Calculated properties

Q: What does a mean-field microkinetic model on RPBE//rev-vdW-DF2 (worse than guessing on published processes) give for sequential thermal exposure of Ni/Si-terminated NiSi(010) (axes b < a < c) to Ni(allyl)Cp and then SiH2Cl2 for NiSi ALD (doses: 10 Pa for 2 s then 100 Pa for 10 s, with 5 s purges) (remark: this model missed its lab check; growth from the precursor alone may be false; the precursor already loosens a ligand as it lands; the model has no sink for the precursor's carbon, so any that stays limits growth; some by-products' volatility is assumed; saturation is unsure, as dense layers rebuild the surface; self-limited growth, off the film's composition, with solid C favoured; growth that counts as self-limited may still rise with the dose)?
A: The net growth per cycle of nickel at a deposition temperature of 300 °C is 2.9 atoms/nm² and the net growth per cycle of silicon at a deposition temperature of 300 °C is 1.5 atoms/nm².